Simulation summary

At the HSE06 level, Bi on the Se site (BiSe) (site 3 of 4) in rhombohedral Cd₅HgSe₆ (cadmium mercury selenide) (R3) (1 out of 12) (remark: doubtful: a hybrid seldom loses a moment, so this one has probably kept a false state from its start) shows a calculated widest gap near the Fermi level of 0.357 eV, a calculated gap between filled and empty levels of 0.000 eV, a net spin moment of the cell of 0.000 μB and a largest spin moment on one atom of 0.000 μB. At the HSE06 level, monoclinic Cd₃Zn₃Se₅Te (Cm) shows a calculated widest gap near the Fermi level of 1.671 eV and a calculated gap between filled and empty levels of 1.671 eV. According to HSE06, Te on the Bi site (TeBi) (site 1 of 2) in triclinic BiAs₂S₄ (P1) (1 out of 4) has a calculated widest gap near the Fermi level of 1.599 eV and a calculated gap between filled and empty levels of 0.000 eV. At the HSE06+D3(BJ) level, a neutral Zr vacancy (VZr) (next to 6 S) in trigonal Zr₂Pt₃S₅Se₅ (P3m1) (45-site supercell) shows a calculated widest gap near the Fermi level of 0.326 eV and a calculated gap between filled and empty levels of 0.000 eV. According to DD-PBE0, a neutral Y vacancy (site 2 of 2) in Y2Sc2GaN5 (R3m) (30-atom cell) has a calculated widest gap near the Fermi level of 1.587 eV, a calculated gap between filled and empty levels of 0.000 eV and a largest spin moment on one atom of 0.246 μB. According to HSE06, Mg on the In site (MgIn) (site 1 of 2) in rhombohedral ZnIn₂GeO₆ (R3) (1 out of 8) (remark: doubtful: the run may have ended in a false, metastable or unconverged electronic or spin state) has a calculated widest gap near the Fermi level of 3.232 eV, a calculated gap between filled and empty levels of 0.000 eV and a largest spin moment on one atom of 0.107 μB. At the HSE06 level, As substituting for N (site 3 of 7) in Y2Sc3In2N7 (R3m) (1 in 21) shows a calculated widest gap near the Fermi level of 1.127 eV and a calculated gap between filled and empty levels of 1.127 eV. At the OFR2 level, a neutral Ne interstitial in K2HSBr (P21/m) (40-atom cell) shows a calculated widest gap near the Fermi level of 3.591 eV and a calculated gap between filled and empty levels of 3.591 eV. At the LDA level, Cd5ZnSe5Te (P3) shows a calculated widest gap near the Fermi level of 0.294 eV and a calculated gap between filled and empty levels of 0.294 eV. According to HSE06, Sr2ZrMnO6 (Fm-3m) (remark: not the ground state) has a calculated widest gap near the Fermi level of 3.420 eV, a calculated gap between filled and empty levels of 3.420 eV and a largest spin moment on one atom of 2.695 μB. At the r2SCAN level, Al2S3 (R-3) shows a calculated widest gap near the Fermi level of 2.711 eV and a calculated gap between filled and empty levels of 2.711 eV. In experiments on Al2S3 (wurtzite), the band gap is 4.1 eV (298 K). According to r2SCAN, a neutral O vacancy (VO) in trigonal SrZrTeO₆ (P312) (27-site supercell) has a calculated widest gap near the Fermi level of 2.648 eV and a calculated gap between filled and empty levels of 2.648 eV. At the TPSSh level, Si on the C site (SiC) in beta-CdC₂O₄ (12.5% Si doping) shows a calculated widest gap near the Fermi level of 3.910 eV and a calculated gap between filled and empty levels of 3.910 eV. According to HSE06, neutral antisite Ca on the Sr sublattice (CaSr) in cubic Sr₃CaO₄ (strontium calcium oxide) (Pm-3m) (32-site supercell) has a calculated widest gap near the Fermi level of 4.882 eV and a calculated gap between filled and empty levels of 4.882 eV. According to r2SCANh, Te on the Zn site (TeZn) (site 2 of 3) in alpha-Zn₃P₂ (1 out of 24) has a calculated widest gap near the Fermi level of 0.949 eV and a calculated gap between filled and empty levels of 0.949 eV. In the lab, undoped Zn3P2 (tetragonal, P42/nmc) shows a band gap of 1.5 eV (direct). According to SCAN+rVV10, Sr substituting for Ca in CaGe2O5 (P-1) (1 in 4) has a calculated widest gap near the Fermi level of 3.199 eV and a calculated gap between filled and empty levels of 3.199 eV.